Computed values

When SnSrTi₂O₆ (space group P4/mmm, no. 123) is calculated with GGA-PBEsol, the volume is 11.9 Å³/atom.
When YVAl₆ (space group Cmcm, no. 63) (Amm2 order with 100% unlike pairs) is calculated with GGA-PBE (remark: doubtful: it includes the strain energy of another functional's geometry), the heat of formation is -0.21 eV/atom.
We ran MACE-MPA-0 (machine-learned potential) on BaSrSnTiO₆ (space group Pmmm, no. 47) and found that its heat of formation is -2.78 eV/atom.
We ran GGA-PBE on WAl₄ (space group I4/m, no. 87) (+2.4% biaxial strain in the (100) plane) and found that its calculated VBM–CBM gap is 0.00 eV.